C$_{9}$H$_{8}$Br$_{2}$O (space group P2$_{1}$/c, no. 14) by r2SCAN+rVV10 -> V/N 11 A^3/atom
Zn$_{5}$Al$_{3}$ (space group R$\bar{3}$m, no. 166) by r2SCAN (remark: metallic, and in good metals electrons carry most of the heat) -> ratio of bulk modulus to shear modulus 2.84, longitudinal sound velocity v$_{L}$ 4.78 km s⁻¹, transverse elastic wave velocity v$_{t}$ 2.34 km s⁻¹, Debye-averaged speed of sound 2.63 km s⁻¹, Debye temperature T$_{D}$ 316 K, minimum lattice thermal conductivity κ$_{min}$ 0.86 W/(m K)